{"formula": "transition state for O diffusion into Al/Rh-terminated RhAl(110)", "case": "the most weakly bound atom of an adsorbed layer of 5.3 O atoms/nm² (4 per cell), with the others left on the surface, between its most stable site up to 2.15 Å deep and that 2.15 to 4.3 Å deep", "xc": "rev-vdW-DF2", "signed vertical distance of O above the clean slab's top atoms [Å]": -2.31, "distance between O and the closest Al atom [Å]": 1.75, "distance between O and the closest Rh atom [Å]": 2.09, "nearest-neighbor O–O distance between this atom and the rest of the layer [Å]": 3.92, "Bader net atomic charge Q(O) [e]": -1.42}
{"formula": "gas-phase dissociative electron attachment e⁻ + Cu(acac)(PF3) → Cu(PF3) + acac⁻", "case": "acac: acetylacetonato", "xc": "B2GP-PLYP-D3(BJ)//ωB97X-D3(BJ)", "remark": "not checked against measurements", "thermodynamic energy threshold E_thr at 0 K [eV]": 1.96}
{"formula": "otherwise clean GaN(101̄0) surface", "case": "reaction Al(CH3)2* → AlCH3* + CH3* (decomposition of an adsorbed fragment; the group's CH3 moves to a surface Ga atom that is three or more bonds from its site, and its Al atom bonds to a surface N atom that is two bonds from its site) at two bonded surface atoms (Ga-H and N-Al(CH3)2), 1.32 nm² cell", "xc": "ωB97M-V//r2SCAN+rVV10", "remark": "not checked against measurements", "reaction energy ΔE [eV]": -0.59}
{"formula": "amorphous In-Ga-Zn oxide (In:Ga:Zn = 2:1:2)", "case": "O atom (of those within 4 Å) whose 1s level changes most at an O vacancy (charge +2)", "xc": "LAK with a full core hole on r2SCAN geometries", "remark": "such values missed their lab check; a learned potential made the glass; some sites include a lasting rearrangement of the glass", "site-averaged oxygen K-edge X-ray absorption centroid shift (16 sites, each referenced to the same atom without the defect) [eV]": -0.07, "shift in the centre of gravity of the O K-edge absorption with respect to the same atom in the absence of the defect, minimum across 16 sites [eV]": -0.67, "first-moment (centroid) shift ΔE of the O K-edge absorption versus the same atom in the defect-free host, highest of 16 sites [eV]": 0.27, "1σ spread in the O K-edge centroid shift across 16 sites [eV]": 0.24}
{"formula": "Cu₃Al", "sg": "Pmmn", "case": "randomly distributed substitutional Cu on Al sites, 6.2 per 100 lattice sites, or 25% of the Al sites, atoms at rest, averaged over directions", "xc": "PBEsol + Kubo-Greenwood", "remark": "not checked against measurements", "ρ_res [μΩ·cm]": 7.3, "concentration-normalised residual resistivity of the defects [μΩ cm per % of sites]": 1.2}
{"formula": "isolated neutral Si–Cd diatomic system", "case": "lowest electronic state found, classical scattering by the repulsive part of the potential, by centre-of-mass energy", "xc": "scalar-relativistic ωB97M-V", "remark": "not checked against measurements", "transport cross-section σ_tr at E = 100 eV [Å²]": 3.77, "transport cross-section σ_tr at E = 300 eV [Å²]": 2.33, "transport cross-section σ_tr at E = 1000 eV [Å²]": 1.18, "transport cross-section σ_tr at E = 3000 eV [Å²]": 0.567}
{"formula": "Ni/Si-terminated NiSi(111) bearing a Cp adlayer", "case": "1.16 nm² cell", "xc": "RPBE//rev-vdW-DF2", "remark": "not checked against measurements", "integral formation energy per adsorbate at 0.9 nm⁻², CH₄(g)/H₂(g) references [eV]": 5.93, "integral formation energy per adsorbate at 1.7 nm⁻², CH₄(g)/H₂(g) references [eV]": 6.01, "integral formation energy per adsorbate at 2.6 nm⁻², CH₄(g)/H₂(g) references [eV]": 6.07, "integral formation energy per adsorbate at 5.2 nm⁻², CH₄(g)/H₂(g) references [eV]": 7.36}
{"formula": "Mn migration along the Σ9 (221)[11̄0] symmetrical tilt grain boundary in fcc Cu", "xc": "RPBE", "remark": "the same calculation in r2SCAN missed its lab check", "diffusion barrier of the Mn_CuV_Cu pair along [11̄0] [eV]": 0.59, "diffusion barrier of the Mn_CuV_Cu pair along [114̄] [eV]": 0.69}
{"formula": "ordered Hf₀.₅Zr₀.₅O₂", "sg": "Pc", "case": "Ga-on-Hf substitution, net spin 2 μB at charge +1 and 1 μB at charge 0, in a metastable form at charge 0", "xc": "DFT-r2SCAN", "remark": "the same atoms are lower as another defect; one charge would lose its carrier to a band; such values missed their lab check", "effective vibrational energy ħΩ of the charge +1 state along the +1/0 configuration coordinate [meV]": 19, "Franck–Condon shift d_FC in charge state 0, from the geometry of charge state +1 [eV]": 0.94, "Huang–Rhys factor on the q = 0 potential energy surface, starting from the q = +1 structure": 26, "effective vibrational energy ħΩ of the charge 0 state along the +1/0 configuration coordinate [meV]": 29, "full width at half maximum of the emission band at 0 K for electron capture at charge +1 [eV]": 0.45}
{"formula": "an extra W atom in amorphous Ni60Nb40", "case": "relaxed from the largest voids, mean over sites", "xc": "DFT-r2SCAN", "remark": "this method missed its lab check; a learned potential made the glass; other atoms move most in some hops; single hops understate the barrier to diffusion", "activation energy of the lowest-barrier elementary jump [eV]": 1.69}
{"formula": "gas-phase dissociative electron attachment e⁻ + SiH3(CH2Ph) → SiH3 + CH2Ph⁻", "xc": "ωB97M-V//ωB97X-D3(BJ)", "remark": "not checked against measurements", "thermodynamic energy threshold E_thr at 0 K [eV]": 2.38}
{"formula": "HF attack on a Si(OSiH₃)₃-OH cluster representing SiO₂ with Si–O bond rupture in aqueous medium", "case": "3 further explicit waters, etchant at 1 mol/L, associative path", "xc": "ωB97M-V/SMD//B3LYP-D4", "remark": "this method missed its lab check; the change with temperature is unreliable", "Gibbs energy of activation at 80 °C taken as the largest increase from the reactants or any preceding minimum [kJ/mol]": 70.7, "log10(k_Eyring/s⁻¹) per bond at 80 °C with 1 mol/L etchant": 2.4}
{"formula": "Ti(NH)Cl₃(ads) → TiNCl₃(ads) + H(ads) on TiN(100) with mixed N/Ti termination", "xc": "rev-vdW-DF2", "remark": "this method puts whole depositions too far uphill", "ΔE_r (each adsorbed species calculated separately) [eV]": 1.02}
{"formula": "dissociation of adsorbed Ti(C₂H₅)I₃ into adsorbed TiI₃ and C₂H₅ on the Al-terminated Al₃Ti(110) surface", "xc": "r2SCAN+rVV10//rev-vdW-DF2", "remark": "the same calculation in rev-vdW-DF2 missed its lab check; may include the slab's own magnetism; the saddle has no imaginary mode on a rigid slab", "activation barrier relative to the adsorbed reactant [eV]": 0.33}
{"formula": "isolated neutral Be–Ti diatomic system", "case": "lowest electronic state found, relative to the separate atoms", "xc": "scalar-relativistic Hartree-Fock", "remark": "not checked against measurements", "interaction potential at an internuclear distance of 1.3 Å [eV]": 8.966, "interaction potential at an internuclear distance of 1.4 Å [eV]": 6.853, "interaction potential at an internuclear distance of 1.5 Å [eV]": 5.136, "interaction potential at an internuclear distance of 1.6 Å [eV]": 3.926, "interaction potential at an internuclear distance of 1.8 Å [eV]": 2.478, "interaction potential at an internuclear distance of 2 Å [eV]": 1.502}
{"formula": "beta-trisilicon tetranitride", "case": "Ti interstitial, charge +2, spin 1, about S6 symmetry, nucleus: Si with 4 N at 1.72 to 1.75 Å, 4.54 Å from the atom with the most spin, mean of 6 alike", "xc": "r2SCAN on HSE06 geometries", "remark": "the isotropic part lacks core polarization", "²⁹Si Fermi contact term [MHz]": -0.46, "²⁹Si anisotropic hyperfine parameter b (with A∥ = a + 2b) [MHz]": -0.13}
{"formula": "single Mo adatom on the Ta(110) surface alloy with 25 at.% Ir in the outermost layer", "xc": "transition-state theory on RPBE with r2SCAN+rVV10's prefactor", "remark": "not checked against measurements; the added element's arrangement is assumed", "adatom hop rate per path along the easy diffusion direction at 25 °C [s⁻¹]": 2.3e-12, "adatom hop rate per path along the easy diffusion direction at 100 °C [s⁻¹]": 1.9e-07, "adatom hop rate per path along the easy diffusion direction at 250 °C [s⁻¹]": 0.078, "adatom hop rate per path along the easy diffusion direction at 400 °C [s⁻¹]": 100}
{"formula": "clean Ru(0001)", "case": "reaction C2H3O2* → C2H3O* + O* at a full inhibitor layer of acetic acid (bound by AcOH → C2H3O2* + ½ H2; 7.6 per nm²), 1.57 nm² cell", "xc": "transition-state theory on rev-vdW-DF2//r2SCAN+rVV10", "remark": "r2SCAN+rVV10 missed its lab check on layers' densities and losses; faster ways of decomposing weren't searched; other bonds change too; the product can fall back, so it assumes a further step that takes 1 s; the products may lie far above their lowest places", "log10 of the net rate per site in s⁻¹ at 150 °C, ignoring competing reactions": -24.0, "log10 of the net rate per site in s⁻¹ at 250 °C, ignoring competing reactions": -19.4, "log10 of the net rate per site in s⁻¹ at 350 °C, ignoring competing reactions": -16.3, "log10 of the net rate per site in s⁻¹ at 450 °C, ignoring competing reactions": -14.0}
{"formula": "water-solvated [AuBr₃(H₂O)] complex", "case": "square planar, singlet", "xc": "B3LYP-D4/C-PCM with no outer waters", "length of the O–H bond to the most positive H atom [Å]": 0.977, "zero-point energy (ZPE) [kJ/mol]": 72.2, "coordination number of Au": 4}
{"formula": "gaseous BiH", "case": "name: bismuth monohydride", "xc": "binary-encounter-Bethe (BEB) theory on Hartree-Fock orbitals with an ωB97M-V threshold", "remark": "not checked against measurements", "total EI cross section (70 eV) [Å²]": 5.88, "total EI cross section (100 eV) [Å²]": 5.17, "total EI cross section (200 eV) [Å²]": 3.57, "total EI cross section (500 eV) [Å²]": 1.89, "total EI cross section (1000 eV) [Å²]": 1.10}
{"formula": "Ni(111) with a single adatom", "case": "reaction Ni* + 2 Hhfac(g) → Ni(hfac)2(g) + H2(g) at the added Ni atom (originally bonded to 3 Ni), 1.30 nm² cell", "xc": "rev-vdW-DF2//r2SCAN+rVV10", "remark": "not checked against measurements; a structure isn't fully relaxed; another spin state is close in energy", "ΔE_overall per atom removed [eV]": -0.79}
{"formula": "near-interface Si dangling bond with three O back-bonds at SiO₂/Si-strained Si₀.₅Ge₀.₅(001)", "case": "3.6 Å into the amorphous SiO2 from interface 2, total charge 0, reaction: Si• + HCl → Si-Cl + H", "xc": "r2SCAN+rVV10", "remark": "one path at one site in one model; an end point may not be fully relaxed; not checked against measurements", "initial-state energy relative to the isolated neutral dangling bond and gas-phase HCl [eV]": -0.34, "E_TS − E(DB⁰) − E(HCl, gas) [eV]": 0.03, "FS energy referenced to the separated reactants, neutral dangling bond and gas-phase HCl [eV]": -0.72, "energy of the separated products relative to the separated reactants [eV]": -0.61}
{"formula": "an O vacancy near the interface of amorphous HfO2 on amorphous In2O3", "case": "6.5 Å into the amorphous In2O3 from interface 2, total charge +1, reaction: H in the O vacancy → the vacancy + H on a nearby anion", "xc": "DFT-r2SCAN", "remark": "one path at one site in one model; only H's modes are counted; not checked against measurements", "change in forward barrier height due to zero-point energy, for hydrogen [eV]": -0.051, "ΔE_ZPE‡ (forward, D) [eV]": -0.036, "zero-point energy correction to the reverse barrier for hydrogen [eV]": -0.196, "zero-point vibrational energy correction to the reverse activation barrier, deuterium isotope [eV]": -0.139, "reaction ZPE change, products minus reactants, with ¹H [eV]": 0.145, "ZPE correction to ΔE_rxn with D in place of H [eV]": 0.102}
{"formula": "a-Ga₂O₃", "case": "hydroxyl's H at an O vacancy holding two H (charge +2)", "xc": "DFT-r2SCAN", "remark": "such values missed their lab check, which had only other elements; a learned potential made the glass", "unsigned quadrupolar coupling C_Q of the ²H nucleus, average of 4 sites [MHz]": 0.207, "smallest absolute ²H quadrupole coupling constant C_Q among 4 sites [MHz]": 0.157, "maximum magnitude of the ²H quadrupolar coupling constant C_Q over 4 sites [MHz]": 0.248, "1σ width of the distribution of ²H quadrupolar coupling (C_Q) magnitudes over 4 sites [MHz]": 0.040}
{"formula": "gas-phase dissociative electron attachment e⁻ + NiCpH → NiCp + H⁻", "xc": "r2SCAN-D4//ωB97X-D3(BJ)", "remark": "not checked against measurements", "thermodynamic energy threshold E_thr at 0 K [eV]": 2.45}
{"formula": "H-elimination step cyclo[C(CHC)CHCHCHCH]* → cyclo[C(CC)CHCHCHCH]* + H* on an Mo(110) slab", "xc": "r2SCAN+rVV10//rev-vdW-DF2", "remark": "the same calculation in rev-vdW-DF2 missed its lab check", "activation barrier relative to the adsorbed reactant [eV]": 0.79}
{"formula": "α-quartz silicon dioxide", "case": "C-on-Si substitution, net spin 1 μB at charge -1 and 0 μB at charge -2", "xc": "HISS", "remark": "it has rearranged away from the named sites; one charge is never the lowest (negative U); the same atoms are lower as another defect; such barriers missed their lab check, and real ones can be far lower", "classical thermal barrier for electron capture from the 1D configuration-coordinate model, starting charge state -1 [eV]": 0.25, "E_b (Marcus), electron capture, q = -1 [eV]": 0.23}
{"formula": "gas-phase reaction Mo(Me-amd)3 → Mo(Me-amd)2 + Me-amd", "case": "Me-amd: N,N'-dimethylacetamidinato", "xc": "a collision-limit estimate on ωB97M(2)//PBE0-D3(BJ)", "remark": "not checked against measurements", "log10 of an upper bound on the high-pressure rate constant in s⁻¹ at 200 °C": -19.7, "log10 of an upper bound on the high-pressure rate constant in s⁻¹ at 300 °C": -12.8, "log10 of an upper bound on the high-pressure rate constant in s⁻¹ at 400 °C": -7.9}
{"formula": "InGaZnO₄ (R3m) doped with tin to 4.9×10²⁰ atoms/cm³ (4% of the indium sites)", "case": "crystal with Ga and Zn in separate layers, periodic array of neutral dopants, at the undoped r2SCAN lattice, no spin-orbit coupling", "xc": "DFT-r2SCAN", "remark": "the same calculation in HSE06 missed its lab check", "calculated ΔE_g (undoped host, same electron density, jellium background) [eV]": -0.001, "optical gap widening in a charged cell of the undoped host with as many extra electrons and a uniform positive background [eV]": 0.795, "optical mass of the pristine host at the same free-electron density with compensating jellium [mₑ]": 0.354, "Drude plasma frequency of the pristine host with the same electron concentration and a uniform compensating background [eV]": 1.38}
{"formula": "wurtzite ZnO alloyed with Na and Al at 8.33% and 8.33% of the cation sites, respectively", "case": "stress-free, one quasi-random Zn40Na4Al4O48 cell, single domain", "xc": "DFT-HSE06", "remark": "not checked against measurements", "piezoelectric modulus e33 [C/m2]": 1.11, "piezoelectric modulus e31 [C/m2]": -0.47, "piezoelectric modulus e15 [C/m2]": -0.39, "effective piezoelectric stress coefficient e31,f of a clamped film [C/m2]": -1.03}
{"formula": "an O vacancy with added 2 F near the interface of amorphous Al2O3 on amorphous InGaZnO4", "case": "2.0 Å into the amorphous Al2O3 from interface 1", "xc": "DFT-HSE06", "remark": "one site in one model; a lower structure may be missing; not checked against measurements", "binding energy relative to 2 separated F interstitials 4.2 Å deep in amorphous Al₂O₃ (positive for binding), with the Fermi level at the a-InGaZnO₄ VBM [eV]": 2.13, "energy gained by binding 2 separate interstitial F atoms from 4.2 Å into a-Al₂O₃ (positive if bound), E_F at the middle of the a-InGaZnO₄ band gap [eV]": 2.13, "E_b (positive = bound) vs. 2 isolated interstitial F atoms 4.2 Å into a-Al₂O₃, E_F at the CBM of a-InGaZnO₄ [eV]": 2.13}
{"formula": "polar o-phase (Pca21) HfO₂ (101) film with 8 layers of metal ions and vacuum on both sides", "case": "polar axis c, with 3 HCl taken up on each face per 36 Å² cell, faces named by its polarization as cut", "xc": "r2SCAN+rVV10", "remark": "not checked against measurements; the film left that phase as it relaxed, and what it became depends on the search", "mean bond length of Cl bound to 1 cation (at the polarization's positive face) [Å]": 2.48, "mean Bader charge of Cl bound to 1 cation (at the polarization's positive face) [e]": -0.65, "avg. Cl bond length (Cl CN = 2, positive polar face) [Å]": 2.59, "mean Bader charge of 2-coordinate chlorine at the positively polarised face [e]": -0.68, "avg. O bond length (O CN = 3, positive polar face) [Å]": 2.09, "mean Bader charge of 3-coordinate oxygen at the positively polarised face [e]": -1.30}